When H bound to the Si vacancy in RuSi (ruthenium monosilicide) (space group Pm-3m, no. 221) (H next to 2 Ru and 2 Si, including the vacancy's formation, H taken from H2 gas, removed Si referred to the pure element) is calculated with RPBE on rescaled r2SCAN geometries (remark: not checked against measurements), the energy of solution ΔE_sol (ZPE not included) is 1.17 eV and the energy of dissolution (r2SCAN ZPVE included) is 1.21 eV.

We ran PBEsol on r2SCAN geometries on an extra calcium atom in organosilicate glass (SiCOH) in which every Si bears one methyl group (charge 0, mean over cells' lowest sites) (remark: not checked against measurements; the glass is a bond-switching model) and found that its heat of solution relative to bulk Ca is 0.01 eV and its solution energy relative to an isolated Ca atom is -2.10 eV.

We ran DD-PBE0 on r2SCAN geometries on nickel interstitial in hydrogenated SiCN glass, 39 at.% hydrogen (charge 0, mean over cells' lowest sites) (remark: not checked against measurements; the glass is a bond-switching model) and found that its solution energy relative to an isolated Ni atom is -1.94 eV.

We ran RPBE on rescaled r2SCAN geometries on O bound to the N vacancy in TaN (tantalum mononitride) (space group P-62m, no. 189) (O next to 5 Ta, including the vacancy's formation, O taken from H2O with release of H2, removed N referred to the pure element) (remark: not checked against measurements) and found that its energy of solution ΔE_sol (ZPE not included) is 1.81 eV and its energy of dissolution (r2SCAN ZPVE included) is 1.61 eV.

When iridium interstitial in amorphous Al2O3 (charge +1, Fermi level at mid-gap, mean over cells' lowest sites) is calculated with r2SCAN+rVV10 on r2SCAN geometries (remark: not checked against measurements; a learned potential made the glass; the glass settled further in some cells), the heat of solution relative to bulk Ir is 4.02 eV and the solution energy relative to an isolated Ir atom is -3.56 eV.

We ran HSE06 on r2SCAN geometries on one excess Cu atom in methyl-terminated silicate glass (SiCOH) having 2 methyl groups per 3 Si atoms (charge +1, Fermi level at mid-gap, mean over cells' lowest sites) (remark: not checked against measurements; the glass is a bond-switching model) and found that its solution energy relative to an isolated Cu atom is -1.43 eV.

We ran r2SCAN on cobalt interstitial in hydrogenated SiCN glass, 39 at.% hydrogen (charge -1, Fermi level at mid-gap, mean over cells' lowest sites) (remark: not checked against measurements; the glass is a bond-switching model) and found that its heat of solution relative to bulk Co is 2.34 eV and its solution energy relative to an isolated Co atom is -2.28 eV.

We ran RPBE on rescaled r2SCAN geometries on the bound vacancy–oxygen pair in Ta (tantalum metal) (space group Im-3m, no. 229) (O next to 5 Ta, including the vacancy's formation, O taken from H2O with release of H2) (remark: not checked against measurements) and found that its energy of solution ΔE_sol (ZPE not included) is 1.05 eV and its energy of dissolution (r2SCAN ZPVE included) is 0.84 eV.

We ran HSE06 on r2SCAN geometries on an extra Mg atom in amorphous SiO2 with one OH group per six Si (charge +2, Fermi level at mid-gap, mean over cells' lowest sites) (remark: not checked against measurements; the glass is a bond-switching model) and found that its solution energy relative to an isolated Mg atom is -3.00 eV.

When one Ar atom in BSG (Si30B8O72, B:Si = 4:15) (at one cell's lowest site, centred 3.22 Å from the nearest atom of the undisturbed glass, closest contact Ar to O 3.27 Å) is calculated with r2SCAN on r2SCAN+rVV10 geometries (remark: not checked against measurements; the glass is a bond-switching model), the solution energy E_sol (gas-phase reference, negative = bound) is -0.07 eV.

When an extra Cu atom in amorphous Ta2O5 (charge +2, Fermi level at mid-gap, mean over cells' lowest sites) is calculated with HSE06 on r2SCAN geometries (remark: not checked against measurements; a learned potential made the glass), the solution energy relative to an isolated Cu atom is -3.58 eV.

We ran DD-PBE0 on r2SCAN geometries on iridium interstitial in amorphous HfO2 (charge -1, Fermi level at mid-gap, mean over cells' lowest sites) (remark: not checked against measurements; a learned potential made the glass; the glass settled further in some cells) and found that its solution energy relative to an isolated Ir atom is -2.32 eV.

When one Kr atom in fluorinated silica glass (SiOF) at 7 at.% F (simulated as Si36F8O68) (at one cell's lowest site, centred 2.99 Å from the nearest atom of the undisturbed glass, closest contact Kr to F 3.12 Å) is calculated with r2SCAN on r2SCAN+rVV10 geometries (remark: not checked against measurements; the glass is a bond-switching model), the solution energy E_sol (gas-phase reference, negative = bound) is -0.02 eV.

When one Ar atom in TiO2 with an amorphous structure (at one cell's lowest site, centred 2.34 Å from the nearest atom of the undisturbed glass, closest contact Ar to O 2.63 Å) is calculated with PBE0-D3(BJ) on r2SCAN+rVV10 geometries (remark: not checked against measurements; a learned potential made the glass), the solution energy E_sol (gas-phase reference, negative = bound) is 1.04 eV.

We ran optB86b-vdW on r2SCAN geometries on interstitial Al in TiTaN2 (space group I41/amd) (an ordered alloy) (remark: not checked against measurements) and found that its heat of solution of Al from bulk aluminum is 7.88 eV.

We ran r2SCAN on an extra Ga atom in porous organosilicate glass (SiCOH) with two methyl groups to three Si (charge +1, Fermi level at mid-gap, mean over cells' lowest sites) (remark: not checked against measurements; the glass is a bond-switching model) and found that its heat of solution relative to bulk Ga is 1.50 eV and its solution energy relative to an isolated Ga atom is -1.34 eV.